Relaxed structures from a DFT study of these cases:
- a 2-atom Pd cluster on TiN(111), with a full layer of O in the places of the next N
- a single Pd adatom on TiN(111), with a full layer of O in the places of the next N
- a 3-atom Pd cluster on TiN(111), with a full layer of O in the places of the next N
- a 4-atom Pd cluster on TiN(111), with a full layer of O in the places of the next N
- a 5-atom Pd cluster on TiN(111), with a full layer of O in the places of the next N
- a 6-atom Pd cluster on TiN(111), with a full layer of O in the places of the next N

They can include metastable forms and reference structures, such as a clean host or a free molecule. Learned potentials proposed many of the starting structures, and made any amorphous part.

A slab (N36O24PdTi48), relaxed in r2SCAN+rVV10 with the first 48 atoms held:
109
Lattice="10.3475 0 0 -5.1737 8.9612 0 0 0 27.7" pbc="T T F"
O 1.725 0 2
O 6.898 0 2
O -0.862 1.494 2
O 4.311 1.494 2
O 1.725 2.987 2
O 6.898 2.987 2
O -0.862 4.481 2
O 4.311 4.481 2
O -3.449 5.974 2
O 1.725 5.974 2
O -0.862 7.468 2
O 4.311 7.468 2
Ti 3.449 0 2.95
Ti 8.623 0 2.95
Ti 0.862 1.494 2.95
Ti 6.036 1.494 2.95
Ti -1.725 2.987 2.95
Ti 3.449 2.987 2.95
Ti 0.862 4.481 2.95
Ti 6.036 4.481 2.95
Ti -1.725 5.974 2.95
Ti 3.449 5.974 2.95
Ti -4.312 7.468 2.95
Ti 0.862 7.468 2.95
N 0 0 4.17
N 5.174 0 4.17
N 2.587 1.494 4.17
N 7.761 1.494 4.17
N 0 2.987 4.17
N 5.174 2.987 4.17
N -2.587 4.481 4.17
N 2.587 4.481 4.17
N 0 5.974 4.17
N 5.174 5.974 4.17
N -2.587 7.468 4.17
N 2.587 7.468 4.17
Ti 1.725 0 5.389
Ti 6.898 0 5.389
Ti -0.862 1.494 5.389
Ti 4.311 1.494 5.389
Ti 1.725 2.987 5.389
Ti 6.898 2.987 5.389
Ti -0.862 4.481 5.389
Ti 4.311 4.481 5.389
Ti -3.449 5.974 5.389
Ti 1.725 5.974 5.389
Ti -0.862 7.468 5.389
Ti 4.311 7.468 5.389
N 3.448 0.001 6.607
N 8.624 -0.001 6.607
N 0.862 1.493 6.61
N 6.038 1.493 6.606
N -1.723 2.986 6.607
N 3.447 2.985 6.607
N 0.861 4.478 6.607
N 6.035 4.48 6.604
N -1.726 5.975 6.606
N 3.448 5.972 6.606
N -4.313 7.469 6.607
N 0.862 7.467 6.604
Ti 2.586 1.492 7.823
Ti 7.763 1.492 7.811
Ti -0.001 2.985 7.822
Ti 5.174 2.987 7.806
Ti 2.584 4.476 7.811
Ti 7.757 4.479 7.806
Ti -0.001 5.974 7.806
Ti 5.173 5.97 7.806
Ti -2.59 7.469 7.812
Ti 2.583 7.465 7.806
Ti 0 8.958 7.806
Ti 5.173 8.959 7.823
N 1.72 0.006 9.067
N -0.855 1.493 9.067
N 4.319 1.493 9.051
N 1.72 2.98 9.066
N 6.898 2.988 9.052
N -0.867 4.487 9.051
N 4.312 4.479 9.052
N 1.722 5.974 9.052
N 6.896 5.973 9.052
N -0.861 7.468 9.052
N 4.307 7.46 9.051
N 1.724 8.959 9.052
Ti 8.619 -0.001 10.289
Ti 0.862 1.493 10.303
Ti 6.036 1.495 10.293
Ti 3.453 2.991 10.29
Ti 8.62 2.989 10.29
Ti 0.864 4.486 10.29
Ti 6.037 4.482 10.297
Ti -1.723 5.975 10.293
Ti 3.45 5.976 10.292
Ti -4.31 7.464 10.289
Ti 0.863 7.469 10.296
Ti -1.721 8.96 10.29
O 7.76 1.493 11.227
O 5.183 2.987 11.224
O 2.586 4.48 11.227
O 7.754 4.488 11.224
O -0.005 5.983 11.224
O 5.168 5.964 11.224
O -2.587 7.467 11.227
O 2.58 7.458 11.224
O 0.01 8.96 11.224
O 2.67 1.493 11.265
O -0.042 3.059 11.265
O 5.132 8.888 11.265
Pd 0.862 1.492 12.748

A slab (N36O24PdTi48), relaxed in r2SCAN+rVV10 with the first 48 atoms held:
109
Lattice="10.3475 0 0 -5.1737 8.9612 0 0 0 27.7" pbc="T T F"
O 1.725 0 2
O 6.898 0 2
O -0.862 1.494 2
O 4.311 1.494 2
O 1.725 2.987 2
O 6.898 2.987 2
O -0.862 4.481 2
O 4.311 4.481 2
O -3.449 5.974 2
O 1.725 5.974 2
O -0.862 7.468 2
O 4.311 7.468 2
Ti 3.449 0 2.95
Ti 8.623 0 2.95
Ti 0.862 1.494 2.95
Ti 6.036 1.494 2.95
Ti -1.725 2.987 2.95
Ti 3.449 2.987 2.95
Ti 0.862 4.481 2.95
Ti 6.036 4.481 2.95
Ti -1.725 5.974 2.95
Ti 3.449 5.974 2.95
Ti -4.312 7.468 2.95
Ti 0.862 7.468 2.95
N 0 0 4.17
N 5.174 0 4.17
N 2.587 1.494 4.17
N 7.761 1.494 4.17
N 0 2.987 4.17
N 5.174 2.987 4.17
N -2.587 4.481 4.17
N 2.587 4.481 4.17
N 0 5.974 4.17
N 5.174 5.974 4.17
N -2.587 7.468 4.17
N 2.587 7.468 4.17
Ti 1.725 0 5.389
Ti 6.898 0 5.389
Ti -0.862 1.494 5.389
Ti 4.311 1.494 5.389
Ti 1.725 2.987 5.389
Ti 6.898 2.987 5.389
Ti -0.862 4.481 5.389
Ti 4.311 4.481 5.389
Ti -3.449 5.974 5.389
Ti 1.725 5.974 5.389
Ti -0.862 7.468 5.389
Ti 4.311 7.468 5.389
N 3.448 0.002 6.607
N 0.861 1.495 6.607
N 6.036 1.493 6.605
N -1.722 2.987 6.607
N 3.448 2.989 6.607
N 0.862 4.481 6.61
N 6.038 4.481 6.607
N -1.722 5.974 6.607
N 3.448 5.972 6.607
N -4.312 7.468 6.605
N 0.861 7.466 6.607
N 3.448 8.959 6.606
Ti 5.174 0.002 7.807
Ti 2.585 1.497 7.811
Ti 7.758 1.492 7.806
Ti 0 2.987 7.825
Ti 5.175 2.985 7.806
Ti -2.583 4.48 7.811
Ti 2.587 4.48 7.825
Ti -0.001 5.974 7.825
Ti 5.175 5.975 7.807
Ti -2.589 7.468 7.806
Ti 2.585 7.465 7.812
Ti 5.174 8.959 7.806
N 6.896 0.001 9.053
N 4.313 1.494 9.053
N 9.481 1.486 9.051
N 1.721 2.993 9.067
N 6.898 2.985 9.053
N -0.855 4.481 9.067
N 4.32 4.481 9.052
N -3.449 5.976 9.053
N 1.721 5.968 9.068
N -0.867 7.475 9.052
N 4.313 7.467 9.053
N -3.451 8.96 9.053
Ti 8.624 0.002 10.294
Ti 0.864 1.49 10.288
Ti 6.036 1.494 10.301
Ti 3.45 2.984 10.288
Ti 8.619 2.987 10.287
Ti 0.862 4.48 10.303
Ti 6.034 4.481 10.296
Ti -1.728 5.974 10.288
Ti 3.45 5.976 10.29
Ti -4.312 7.468 10.3
Ti 0.864 7.47 10.29
Ti -1.724 8.959 10.295
O 5.169 0.01 11.225
O 2.587 1.492 11.227
O 7.754 1.485 11.224
O 5.185 2.986 11.224
O 7.759 4.481 11.227
O 5.185 5.975 11.224
O -2.593 7.477 11.224
O 2.587 7.468 11.228
O 5.169 8.951 11.225
O -0.043 2.912 11.266
O 2.668 4.481 11.265
O -0.04 6.045 11.266
Pd 0.842 4.453 12.747

A slab (N36O24PdTi48), relaxed in RPBE with the first 48 atoms held:
109
Lattice="10.3475 0 0 -5.1737 8.9612 0 0 0 27.7" pbc="T T F"
O 1.725 0 2
O 6.898 0 2
O -0.862 1.494 2
O 4.311 1.494 2
O 1.725 2.987 2
O 6.898 2.987 2
O -0.862 4.481 2
O 4.311 4.481 2
O -3.449 5.974 2
O 1.725 5.974 2
O -0.862 7.468 2
O 4.311 7.468 2
Ti 3.449 0 2.95
Ti 8.623 0 2.95
Ti 0.862 1.494 2.95
Ti 6.036 1.494 2.95
Ti -1.725 2.987 2.95
Ti 3.449 2.987 2.95
Ti 0.862 4.481 2.95
Ti 6.036 4.481 2.95
Ti -1.725 5.974 2.95
Ti 3.449 5.974 2.95
Ti -4.312 7.468 2.95
Ti 0.862 7.468 2.95
N 0 0 4.17
N 5.174 0 4.17
N 2.587 1.494 4.17
N 7.761 1.494 4.17
N 0 2.987 4.17
N 5.174 2.987 4.17
N -2.587 4.481 4.17
N 2.587 4.481 4.17
N 0 5.974 4.17
N 5.174 5.974 4.17
N -2.587 7.468 4.17
N 2.587 7.468 4.17
Ti 1.725 0 5.389
Ti 6.898 0 5.389
Ti -0.862 1.494 5.389
Ti 4.311 1.494 5.389
Ti 1.725 2.987 5.389
Ti 6.898 2.987 5.389
Ti -0.862 4.481 5.389
Ti 4.311 4.481 5.389
Ti -3.449 5.974 5.389
Ti 1.725 5.974 5.389
Ti -0.862 7.468 5.389
Ti 4.311 7.468 5.389
N 3.448 0.002 6.638
N 0.861 1.496 6.641
N 6.036 1.494 6.639
N -1.722 2.987 6.641
N 3.448 2.989 6.641
N 0.863 4.481 6.64
N 6.038 4.481 6.638
N -1.722 5.974 6.641
N 3.448 5.973 6.641
N -4.312 7.468 6.639
N 0.861 7.466 6.641
N 3.448 8.96 6.638
Ti 5.171 0.002 7.864
Ti 2.586 1.494 7.868
Ti 7.761 1.491 7.864
Ti 0.002 2.991 7.88
Ti 5.176 2.989 7.864
Ti -2.587 4.481 7.868
Ti 2.583 4.481 7.881
Ti 0.002 5.972 7.88
Ti 5.176 5.973 7.864
Ti -2.587 7.47 7.864
Ti 2.587 7.468 7.867
Ti 5.172 8.96 7.864
N 6.898 0.001 9.128
N 4.313 1.493 9.128
N 9.481 1.486 9.127
N 1.721 2.994 9.139
N 6.898 2.986 9.128
N -0.855 4.481 9.14
N 4.32 4.481 9.127
N -3.45 5.975 9.128
N 1.721 5.968 9.139
N -0.866 7.475 9.127
N 4.312 7.468 9.128
N -3.45 8.96 9.128
Ti 3.449 -0.001 10.404
Ti 8.623 0.001 10.405
Ti 0.863 1.494 10.373
Ti 6.035 1.494 10.388
Ti -1.725 2.989 10.374
Ti 3.448 2.986 10.374
Ti 0.862 4.48 10.409
Ti 6.035 4.481 10.404
Ti -1.724 5.972 10.375
Ti 3.448 5.974 10.374
Ti -4.311 7.468 10.388
Ti 0.862 7.466 10.375
O 5.168 0.009 11.352
O 2.589 1.49 11.354
O 7.755 1.484 11.352
O -0.031 2.933 11.395
O 5.184 2.988 11.352
O 2.648 4.481 11.394
O 7.757 4.481 11.355
O -0.031 6.027 11.391
O 5.184 5.974 11.352
O -2.592 7.477 11.352
O 2.588 7.471 11.354
O 5.167 8.952 11.352
Pd 0.88 4.449 13.015

A slab (N36O24PdTi48), relaxed in PBEsol with the first 48 atoms held:
109
Lattice="10.3475 0 0 -5.1737 8.9612 0 0 0 27.7" pbc="T T F"
O 1.725 0 2
O 6.898 0 2
O -0.862 1.494 2
O 4.311 1.494 2
O 1.725 2.987 2
O 6.898 2.987 2
O -0.862 4.481 2
O 4.311 4.481 2
O -3.449 5.974 2
O 1.725 5.974 2
O -0.862 7.468 2
O 4.311 7.468 2
Ti 3.449 0 2.95
Ti 8.623 0 2.95
Ti 0.862 1.494 2.95
Ti 6.036 1.494 2.95
Ti -1.725 2.987 2.95
Ti 3.449 2.987 2.95
Ti 0.862 4.481 2.95
Ti 6.036 4.481 2.95
Ti -1.725 5.974 2.95
Ti 3.449 5.974 2.95
Ti -4.312 7.468 2.95
Ti 0.862 7.468 2.95
N 0 0 4.17
N 5.174 0 4.17
N 2.587 1.494 4.17
N 7.761 1.494 4.17
N 0 2.987 4.17
N 5.174 2.987 4.17
N -2.587 4.481 4.17
N 2.587 4.481 4.17
N 0 5.974 4.17
N 5.174 5.974 4.17
N -2.587 7.468 4.17
N 2.587 7.468 4.17
Ti 1.725 0 5.389
Ti 6.898 0 5.389
Ti -0.862 1.494 5.389
Ti 4.311 1.494 5.389
Ti 1.725 2.987 5.389
Ti 6.898 2.987 5.389
Ti -0.862 4.481 5.389
Ti 4.311 4.481 5.389
Ti -3.449 5.974 5.389
Ti 1.725 5.974 5.389
Ti -0.862 7.468 5.389
Ti 4.311 7.468 5.389
N 3.448 0.003 6.593
N 0.861 1.495 6.593
N 6.036 1.494 6.592
N -1.723 2.987 6.593
N 3.448 2.989 6.593
N 0.862 4.481 6.596
N 6.039 4.481 6.593
N -1.723 5.974 6.593
N 3.448 5.973 6.593
N -4.311 7.468 6.592
N 0.861 7.466 6.593
N 3.448 8.959 6.593
Ti 0.001 -0.001 7.785
Ti 5.175 0.001 7.786
Ti 2.585 1.497 7.791
Ti 7.759 1.494 7.785
Ti -0.001 2.986 7.801
Ti 5.174 2.986 7.785
Ti -2.583 4.481 7.791
Ti 2.588 4.481 7.801
Ti -0.001 5.976 7.801
Ti 5.174 5.976 7.785
Ti -2.588 7.468 7.785
Ti 2.585 7.464 7.791
N 1.723 -0.001 9.02
N 6.896 0.001 9.019
N 4.313 1.495 9.02
N 9.481 1.487 9.019
N 1.722 2.991 9.03
N 6.899 2.985 9.019
N -0.857 4.481 9.03
N 4.32 4.481 9.019
N -3.449 5.976 9.019
N 1.722 5.97 9.03
N -0.866 7.475 9.019
N 4.313 7.466 9.019
Ti 3.449 0 10.25
Ti 8.623 0 10.249
Ti 0.861 1.493 10.248
Ti -1.724 2.986 10.248
Ti 3.45 2.988 10.248
Ti 0.862 4.481 10.229
Ti 6.037 4.481 10.25
Ti -1.724 5.975 10.248
Ti 3.45 5.973 10.249
Ti 0.861 7.468 10.249
Ti 6.036 1.494 10.255
Ti -4.311 7.468 10.255
O 5.169 0.01 11.182
O 2.587 1.493 11.185
O 7.754 1.484 11.182
O -0.04 2.919 11.235
O 5.185 2.986 11.182
O -2.588 4.481 11.185
O 2.666 4.481 11.234
O -0.039 6.043 11.234
O 5.185 5.975 11.182
O -2.593 7.477 11.182
O 2.587 7.469 11.185
O 5.169 8.951 11.182
Pd 0.863 4.477 12.659

A slab (N36O24Pd2Ti48), relaxed in r2SCAN+rVV10 with the first 48 atoms held:
110
Lattice="10.3475 0 0 -5.1737 8.9612 0 0 0 27.7" pbc="T T F"
O 1.725 0 2
O 6.898 0 2
O -0.862 1.494 2
O 4.311 1.494 2
O 1.725 2.987 2
O 6.898 2.987 2
O -0.862 4.481 2
O 4.311 4.481 2
O -3.449 5.974 2
O 1.725 5.974 2
O -0.862 7.468 2
O 4.311 7.468 2
Ti 3.449 0 2.95
Ti 8.623 0 2.95
Ti 0.862 1.494 2.95
Ti 6.036 1.494 2.95
Ti -1.725 2.987 2.95
Ti 3.449 2.987 2.95
Ti 0.862 4.481 2.95
Ti 6.036 4.481 2.95
Ti -1.725 5.974 2.95
Ti 3.449 5.974 2.95
Ti -4.312 7.468 2.95
Ti 0.862 7.468 2.95
N 0 0 4.17
N 5.174 0 4.17
N 2.587 1.494 4.17
N 7.761 1.494 4.17
N 0 2.987 4.17
N 5.174 2.987 4.17
N -2.587 4.481 4.17
N 2.587 4.481 4.17
N 0 5.974 4.17
N 5.174 5.974 4.17
N -2.587 7.468 4.17
N 2.587 7.468 4.17
Ti 1.725 0 5.389
Ti 6.898 0 5.389
Ti -0.862 1.494 5.389
Ti 4.311 1.494 5.389
Ti 1.725 2.987 5.389
Ti 6.898 2.987 5.389
Ti -0.862 4.481 5.389
Ti 4.311 4.481 5.389
Ti -3.449 5.974 5.389
Ti 1.725 5.974 5.389
Ti -0.862 7.468 5.389
Ti 4.311 7.468 5.389
N 3.447 0 6.611
N 8.626 0 6.605
N 0.864 1.493 6.611
N 6.036 1.49 6.607
N -1.724 2.988 6.607
N 3.447 2.984 6.609
N 0.86 4.481 6.605
N 6.037 4.481 6.602
N -1.727 5.978 6.609
N 3.449 5.975 6.603
N -4.309 7.47 6.609
N 0.861 7.468 6.608
Ti -0.002 0.002 7.821
Ti 2.585 1.489 7.832
Ti 7.763 1.491 7.806
Ti -0.001 2.991 7.813
Ti 5.179 2.988 7.799
Ti 2.581 4.487 7.8
Ti 7.756 4.48 7.81
Ti -0.002 5.973 7.811
Ti 5.171 5.966 7.806
Ti -2.586 7.476 7.835
Ti 2.589 7.467 7.808
Ti -0.003 8.96 7.821
N 6.903 0.001 9.05
N 4.315 4.486 9.043
N 6.893 5.963 9.047
N 4.305 7.463 9.049
N 1.734 0.007 9.082
N -0.856 1.494 9.063
N 4.314 1.483 9.062
N 1.716 2.991 9.054
N 6.899 2.986 9.05
N -0.862 4.48 9.052
N 1.724 5.973 9.051
N -0.868 7.48 9.072
Ti 8.61 0 10.305
Ti 0.859 1.477 10.303
Ti 6.04 1.505 10.286
Ti -1.715 2.985 10.287
Ti 3.473 3.024 10.256
Ti 0.866 4.479 10.301
Ti 6.048 4.492 10.305
Ti -1.721 5.963 10.28
Ti 3.446 5.985 10.296
Ti 0.858 7.463 10.273
Ti 6.026 7.455 10.256
Ti -1.719 8.959 10.356
O 7.768 1.494 11.229
O 2.633 1.589 11.246
O 5.182 2.993 11.222
O 2.583 4.491 11.223
O 7.754 4.47 11.228
O 0.001 5.973 11.229
O 5.159 5.954 11.224
O 2.589 7.463 11.227
O 5.248 0.007 11.27
O -0.015 3.017 11.256
O -2.636 7.383 11.262
O 5.125 8.916 11.251
Pd -1.716 8.656 12.847
Pd 1.27 1.274 12.862

A slab (N36O24Pd2Ti48), relaxed in r2SCAN+rVV10 with the first 48 atoms held:
110
Lattice="10.3475 0 0 -5.1737 8.9612 0 0 0 27.7" pbc="T T F"
O 1.725 0 2
O 6.898 0 2
O -0.862 1.494 2
O 4.311 1.494 2
O 1.725 2.987 2
O 6.898 2.987 2
O -0.862 4.481 2
O 4.311 4.481 2
O -3.449 5.974 2
O 1.725 5.974 2
O -0.862 7.468 2
O 4.311 7.468 2
Ti 3.449 0 2.95
Ti 8.623 0 2.95
Ti 0.862 1.494 2.95
Ti 6.036 1.494 2.95
Ti -1.725 2.987 2.95
Ti 3.449 2.987 2.95
Ti 0.862 4.481 2.95
Ti 6.036 4.481 2.95
Ti -1.725 5.974 2.95
Ti 3.449 5.974 2.95
Ti -4.312 7.468 2.95
Ti 0.862 7.468 2.95
N 0 0 4.17
N 5.174 0 4.17
N 2.587 1.494 4.17
N 7.761 1.494 4.17
N 0 2.987 4.17
N 5.174 2.987 4.17
N -2.587 4.481 4.17
N 2.587 4.481 4.17
N 0 5.974 4.17
N 5.174 5.974 4.17
N -2.587 7.468 4.17
N 2.587 7.468 4.17
Ti 1.725 0 5.389
Ti 6.898 0 5.389
Ti -0.862 1.494 5.389
Ti 4.311 1.494 5.389
Ti 1.725 2.987 5.389
Ti 6.898 2.987 5.389
Ti -0.862 4.481 5.389
Ti 4.311 4.481 5.389
Ti -3.449 5.974 5.389
Ti 1.725 5.974 5.389
Ti -0.862 7.468 5.389
Ti 4.311 7.468 5.389
N 8.622 0.001 6.602
N 0.865 1.495 6.607
N 6.033 1.49 6.609
N -1.726 2.987 6.607
N 3.449 2.985 6.608
N 0.861 4.483 6.605
N 6.037 4.478 6.604
N -1.725 5.976 6.611
N 3.448 5.973 6.603
N -4.308 7.467 6.61
N 0.859 7.469 6.61
N -1.724 8.959 6.611
Ti 10.343 0.004 7.8
Ti 2.589 1.491 7.822
Ti 7.763 1.49 7.809
Ti 0 2.99 7.807
Ti 5.175 2.986 7.811
Ti 2.585 4.482 7.807
Ti 7.757 4.478 7.813
Ti -0.002 5.971 7.819
Ti 5.17 5.965 7.801
Ti -2.583 7.468 7.832
Ti 2.595 7.468 7.806
Ti -0.008 8.958 7.835
N 6.911 0.002 9.047
N 1.721 2.991 9.05
N 1.731 5.971 9.049
N 4.305 7.468 9.043
N 1.733 0.008 9.063
N -0.862 1.495 9.051
N 4.304 1.482 9.072
N 6.899 2.988 9.053
N -0.865 4.486 9.062
N 4.312 4.481 9.051
N 6.9 5.965 9.054
N -0.873 7.473 9.082
Ti 8.61 0.006 10.303
Ti 0.853 1.492 10.286
Ti 6.046 1.505 10.28
Ti -1.725 2.996 10.287
Ti 3.458 2.989 10.271
Ti 0.872 4.471 10.305
Ti 6.039 4.486 10.301
Ti -1.707 5.979 10.302
Ti 3.445 5.968 10.297
Ti 0.879 7.467 10.258
Ti 5.994 7.472 10.254
Ti 3.449 0.008 10.358
O 10.338 0.004 11.223
O 7.773 1.493 11.228
O -0.004 2.994 11.229
O 5.174 2.989 11.23
O 2.589 4.486 11.227
O 5.167 5.965 11.224
O -2.69 7.458 11.247
O 2.61 7.465 11.224
O 2.543 1.556 11.271
O 7.743 4.455 11.255
O 0.062 5.956 11.25
O 0.099 8.96 11.262
Pd 3.706 0.18 12.845
Pd -1.737 6.458 12.87

A slab (N36O24Pd2Ti48), relaxed in RPBE with the first 48 atoms held:
110
Lattice="10.3475 0 0 -5.1737 8.9612 0 0 0 27.7" pbc="T T F"
O 1.725 0 2
O 6.898 0 2
O -0.862 1.494 2
O 4.311 1.494 2
O 1.725 2.987 2
O 6.898 2.987 2
O -0.862 4.481 2
O 4.311 4.481 2
O -3.449 5.974 2
O 1.725 5.974 2
O -0.862 7.468 2
O 4.311 7.468 2
Ti 3.449 0 2.95
Ti 8.623 0 2.95
Ti 0.862 1.494 2.95
Ti 6.036 1.494 2.95
Ti -1.725 2.987 2.95
Ti 3.449 2.987 2.95
Ti 0.862 4.481 2.95
Ti 6.036 4.481 2.95
Ti -1.725 5.974 2.95
Ti 3.449 5.974 2.95
Ti -4.312 7.468 2.95
Ti 0.862 7.468 2.95
N 0 0 4.17
N 5.174 0 4.17
N 2.587 1.494 4.17
N 7.761 1.494 4.17
N 0 2.987 4.17
N 5.174 2.987 4.17
N -2.587 4.481 4.17
N 2.587 4.481 4.17
N 0 5.974 4.17
N 5.174 5.974 4.17
N -2.587 7.468 4.17
N 2.587 7.468 4.17
Ti 1.725 0 5.389
Ti 6.898 0 5.389
Ti -0.862 1.494 5.389
Ti 4.311 1.494 5.389
Ti 1.725 2.987 5.389
Ti 6.898 2.987 5.389
Ti -0.862 4.481 5.389
Ti 4.311 4.481 5.389
Ti -3.449 5.974 5.389
Ti 1.725 5.974 5.389
Ti -0.862 7.468 5.389
Ti 4.311 7.468 5.389
N 3.449 0.001 6.642
N 8.625 0 6.635
N 0.865 1.493 6.642
N 6.035 1.491 6.643
N -1.723 2.987 6.638
N 3.448 2.985 6.643
N 0.862 4.482 6.634
N 6.035 4.479 6.636
N -1.726 5.978 6.641
N 3.449 5.973 6.638
N -4.309 7.467 6.643
N 0.859 7.47 6.642
Ti 5.164 0.001 7.887
Ti 10.344 0.001 7.864
Ti 2.59 1.487 7.883
Ti 7.768 1.489 7.866
Ti 0.006 2.992 7.871
Ti 5.177 2.989 7.865
Ti 2.58 4.481 7.87
Ti 7.757 4.48 7.859
Ti 0 5.971 7.863
Ti 5.173 5.964 7.868
Ti -2.582 7.476 7.887
Ti 2.59 7.47 7.857
N 6.908 0.002 9.124
N 9.482 1.492 9.125
N 1.72 2.995 9.127
N 6.898 2.988 9.127
N -0.861 4.479 9.125
N 4.315 4.484 9.126
N 1.726 5.973 9.125
N 6.891 5.966 9.124
N -0.871 7.482 9.146
N 4.31 7.468 9.126
N 4.306 1.479 9.15
N -3.435 8.959 9.15
Ti 0.843 1.49 10.34
Ti 3.459 3.002 10.332
Ti 0.867 7.46 10.348
Ti 8.62 0.002 10.411
Ti 6.032 1.502 10.382
Ti -1.725 2.991 10.381
Ti 0.863 4.477 10.414
Ti 6.037 4.484 10.411
Ti -1.722 5.963 10.351
Ti 3.446 5.975 10.39
Ti 6.03 7.473 10.372
Ti 3.449 0.001 10.484
O 5.249 0.002 11.386
O 2.559 1.547 11.43
O 7.772 1.493 11.353
O -0.006 3.004 11.357
O 5.183 2.991 11.355
O 2.576 4.495 11.358
O 7.753 4.473 11.353
O 0.006 5.971 11.352
O 5.165 5.963 11.354
O -2.632 7.398 11.402
O 2.598 7.469 11.352
O 5.163 8.958 11.355
Pd -1.573 8.409 13.13
Pd 2.387 1.783 13.503

A slab (N36O24Pd2Ti48), relaxed in PBEsol with the first 48 atoms held:
110
Lattice="10.3475 0 0 -5.1737 8.9612 0 0 0 27.7" pbc="T T F"
O 1.725 0 2
O 6.898 0 2
O -0.862 1.494 2
O 4.311 1.494 2
O 1.725 2.987 2
O 6.898 2.987 2
O -0.862 4.481 2
O 4.311 4.481 2
O -3.449 5.974 2
O 1.725 5.974 2
O -0.862 7.468 2
O 4.311 7.468 2
Ti 3.449 0 2.95
Ti 8.623 0 2.95
Ti 0.862 1.494 2.95
Ti 6.036 1.494 2.95
Ti -1.725 2.987 2.95
Ti 3.449 2.987 2.95
Ti 0.862 4.481 2.95
Ti 6.036 4.481 2.95
Ti -1.725 5.974 2.95
Ti 3.449 5.974 2.95
Ti -4.312 7.468 2.95
Ti 0.862 7.468 2.95
N 0 0 4.17
N 5.174 0 4.17
N 2.587 1.494 4.17
N 7.761 1.494 4.17
N 0 2.987 4.17
N 5.174 2.987 4.17
N -2.587 4.481 4.17
N 2.587 4.481 4.17
N 0 5.974 4.17
N 5.174 5.974 4.17
N -2.587 7.468 4.17
N 2.587 7.468 4.17
Ti 1.725 0 5.389
Ti 6.898 0 5.389
Ti -0.862 1.494 5.389
Ti 4.311 1.494 5.389
Ti 1.725 2.987 5.389
Ti 6.898 2.987 5.389
Ti -0.862 4.481 5.389
Ti 4.311 4.481 5.389
Ti -3.449 5.974 5.389
Ti 1.725 5.974 5.389
Ti -0.862 7.468 5.389
Ti 4.311 7.468 5.389
N 3.448 0.001 6.596
N 8.627 0 6.592
N 0.864 1.493 6.596
N 6.036 1.491 6.593
N -1.724 2.988 6.592
N 3.446 2.984 6.594
N 0.86 4.482 6.591
N 6.037 4.481 6.589
N -1.727 5.979 6.595
N 3.449 5.976 6.589
N -4.309 7.47 6.594
N 0.861 7.469 6.592
Ti 0 0.002 7.799
Ti 2.585 1.492 7.807
Ti 7.763 1.493 7.784
Ti -0.002 2.99 7.788
Ti 5.177 2.988 7.778
Ti 2.582 4.486 7.778
Ti 7.758 4.481 7.787
Ti -0.001 5.976 7.789
Ti 5.172 5.97 7.783
Ti -2.587 7.476 7.814
Ti 2.587 7.469 7.785
Ti -0.001 8.959 7.797
N 1.733 0.006 9.044
N 6.902 0.001 9.016
N -0.856 1.494 9.027
N 4.314 1.486 9.028
N 1.717 2.99 9.021
N 6.9 2.986 9.016
N -0.862 4.479 9.018
N 4.314 4.485 9.009
N 1.724 5.973 9.016
N 6.894 5.963 9.013
N -0.867 7.479 9.035
N 4.305 7.464 9.015
Ti 0.862 1.476 10.25
Ti 6.04 1.502 10.245
Ti -1.714 2.984 10.249
Ti 3.472 3.024 10.224
Ti -1.724 5.963 10.237
Ti 3.445 5.984 10.249
Ti 0.858 7.463 10.231
Ti 6.024 7.451 10.216
Ti 3.457 0.001 10.283
Ti 0.862 4.477 10.256
Ti 6.047 4.49 10.253
Ti 3.435 8.96 10.259
O 5.25 0.007 11.236
O 7.768 1.496 11.186
O 2.636 1.591 11.217
O -0.012 3.012 11.211
O 5.183 2.995 11.179
O 2.583 4.493 11.179
O 7.755 4.469 11.184
O 0.004 5.971 11.185
O 5.158 5.955 11.18
O -2.638 7.38 11.229
O 2.589 7.462 11.184
O 5.119 8.913 11.219
Pd 1.284 1.101 12.767
Pd -1.66 8.586 12.755
